DFT (r2SCAN) run on Ir8AgPtCu2 (space group Imm2) finished: mean nearest-neighbour (NN) distance of platinum for a coordination number of 12 = 2.719 Å
DFT (r2SCAN) run on radium cadmium arsenide RaCd2As2 (space group P-3m1) finished: me* = 0.05 m₀
DFT-PBEsol run on CePdGa6 (space group P4/mmm), neutral Ce-on-Ga antisite (next to 5 Ga), 32-atom cell, from the pure elements finished: defect formation enthalpy ΔHf = 1.7 eV
r²SCAN+rVV10+SOC run on strontium gold nitride Sr6AuN (space group C2/m) finished: DOS within ~0.4 eV of EF = 0.722 states/eV per atom
DFT (LDA) run on Au-In compound AuIn8 (space group I4/mmm), (101) surface plane, 8.2 Å thin film (remark: doubtful) finished: DOS within ~0.2 eV of EF = 0.390 states/eV per atom
DFT-PBEsol run on (11-20) U2PN2 surface (space group P-3m1), 3.7 Å thin film finished: ⟨dNN⟩ = 2.216 Å, slab thickness between the outermost nuclei = 1.916 Å, min. internuclear distance = 2.094 Å
DFT-PBEsol run on iridium indium oxide IrIn2O6 (space group Pnnm) finished: heat of formation = -1.1 eV per atom
DFT-PBEsol run on Fe-Pt-Pd compound Fe5Pt4Pd (space group P4/mmm), (110) surface plane, 5.7 Å thin film finished: surface energy γ = 2.5 J m-2
DFT-PBEsol run on Ta-Mo compound TaMo3 (space group Fm-3m), (110) surface plane, 8.9 Å thin film (remark: doubtful) finished: DOS within ~0.2 eV of EF = 0.746 states/eV per atom
N12 run on TlHfSe2Cl (space group P2_1/m) finished: hole effective mass (harmonic mean over directions) = 2.781 m₀
DFT-PBEsol run on Mg-Ir-Cu-In compound Mg3Ir2CuIn3 (space group P-62m), (10-10) surface plane, 6.6 Å thin film finished: work function = 4.1 eV
DFT (r2SCAN) run on Ni-Cu compound NiCu5 (space group Amm2), (010) surface plane, 6.3 Å thin film finished: ⟨dNN⟩ = 2.420 Å, slab thickness between the outermost nuclei = 4.911 Å, min. internuclear distance = 2.322 Å
PBEsol+SOC run on Ir-Co compound IrCo (space group I4_1/amd), (001) surface plane, 3.7 Å thin film finished: surface energy γ = 3.2 J m-2
PET-OMat-S (machine-learned potential) run on Sc3Ni3LiZn2Al3 (space group Imm2) finished: bulk modulus = 101 GPa
DFT (LDA) run on CoNi3Ge2Si2 (space group Amm2) finished: DOS within ~0.4 eV of EF = 0.280 states/eV per atom
DFT (r2SCAN) run on Zr-Mo-Rh compound Zr6MoRh (space group I4/mmm), (100) surface plane, 11.6 Å thin film finished: work function = 4.0 eV
rVV10 run on TiPd2 (space group I4/mmm), In substituting for Pd, 1 in 18 (remark: doubtful: it includes the strain energy of another functional's geometry) finished: energy of substitution = 0.0 eV
DFT-PBEsol run on PtVMoSe6, sheet finished: a-axis lattice constant = 3.239 Å, lattice parameter b = 18.32 Å, thickness between the outermost atoms = 3.657 Å
r²SCAN+SOC run on Ta-Pt compound TaPt8 (space group I4/mmm), (110) surface plane, 17.7 Å thin film finished: computed bandgap energy = 0.0 eV
hybrid DFT (HSE06) run on (10-10) Pb2Sn2SeTe3 surface (space group R-3m), 3.8 Å thin film finished: conduction band minimum below the vacuum level = 4.3 eV
PBEsol+D3(BJ) run on chalcopyrite copper gallium sulfide, Al_Cu center, 1-in-10 replacement finished: computed widest band gap in the vicinity of the Fermi level = 0.595 eV, computed HOMO-LUMO energy gap ΔEHL = 0.000 eV; vs experimental value: undoped CuGaS2 (I-42d): band gap = 2.4 eV
SevenNet-0 (machine-learned potential) run on Sn2BiSbSe5 (space group Cm) finished: mean atomic volume = 30 Å³ per atom
DFT (r2SCAN) run on zirconium copper silicide Zr2CuSi4 (space group Cmcm), Hf_Zr center (10-fold site), 12.5% Hf doping finished: a-axis lattice constant = 3.686 Å, lattice parameter b = 33.03 Å, cell length c = 3.669 Å, average bond length at the dopant site (10 nearest neighbors) = 2.805 Å, relative change in volume per atom = -0.295 %
r²SCAN+D3(BJ)-ATM+SOC run on Ba2PN3 (space group P-1) finished: me* = 0.67 m₀